Calculations on a vacuum-separated ZrO2 (110) slab containing 8 cation planes and constructed from the tetragonal structure (space group P42/nmc) (indices for (a, b, c) = (3.6, 3.6, 5.2) Å, 2 H2O(ads) per 26 Å² on each side) with one-shot HSE06 on r²SCAN+rVV10 orbitals and geometries (remark: not checked against measurements; sensitive to the arrangement of H) yield a change in ionisation energy from the bare film (from the bulk band edge, mean of both faces) of -2.05 eV.